β-Si3N4(0001) with respective NH2 and NH surface densities of 6.0 and 6.0 nm⁻², reaction N-H* + SnCl4 → N-SnCl3* + HCl (first ligand exchange), computational cell spanning 1.50 nm^2 / r²SCAN+rVV10 / new Sn-N bond length in the product: 1.97 Å